{"formula": "TiAg3", "sg": "I4/mmm", "xc": "WC", "DOS within ~0.4 eV of EF [states/eV per atom]": 0.881, "spin polarization ratio near the Fermi energy [%]": 17.85, "max. atomic spin moment ms [μ_B]": 0.481}